Calculated properties

Crystal & Symmetry & Theory & Result \\
\hline
ZnAl$_{3}$SiN$_{5}$ & P1 & DFT-r2SCAN & magnetic moment per atom 0.00 Bohr magnetons per atom \\
K2B2S3O13 & P1 & DFT-HSE06 & calculated bandgap energy 7.51 eV \\
WRe2Ni2Os & Pmma & DFT-r2SCAN & average volume per atom 13.3 A^3/atom \\
VO$_{2}$F & P2$_{1}$/c & r2SCAN+rVV10 & calculated density 3.63 g/cc; energy above the convex hull of competing phases 57 meV per atom; atomisation energy per atom 5.49 eV/atom \\